First-principles data

According to HSE06, the (110) surface of ScZr4N5 in I4/m (15.2 Å slab) has a calculated band gap E_g of 0.0 eV.
According to HSE06, the (11-20) surface of V4C2PS in P-6m2 (7.6 Å slab) has a calculated band gap E_g of 0.0 eV.